Simulation summary

GLLB-SC run on zinc-blende AlAs [F-43m], +0.5% uniaxial strain along [111] finished: calculated lowest direct bandgap = 3.276 eV; vs experimental value: unstrained AlAs (F-43m): smallest direct gap 3.01 eV (300 K)
PW91 run on ordered Mg0.5Zn0.5Se [R-3m] finished: calculated lowest direct bandgap = 0.622 eV